Crystal & Symmetry & Case & Method & Result \\
\hline
monoclinic In$_{2}$Na$_{2}$S$_{3}$Se & #5 & - & hybrid DFT (HSE06) & lowest optical phonon at the zone centre (negative if imaginary) 69.35 cm⁻¹ \\
tetragonal Zn$_{2}$CdMgTe$_{4}$ & #111 & - & DFT (r2SCAN) & lowest optical phonon at the zone centre (negative if imaginary) 45.06 cm⁻¹; mean electronic relative permittivity 6.944 \\
tetragonal Mo$_{2}$SrSi$_{2}$C & #123 & strained +1.2% in shear between [100] and [001] & DFT (r2SCAN) & lowest optical phonon at the zone centre (negative if imaginary) 138.7 cm⁻¹ \\
cubic Ni$_{7}$Rh & #225 & - & DFT-PBEsol & lowest optical phonon at the zone centre (negative if imaginary) 126.8 cm⁻¹ \\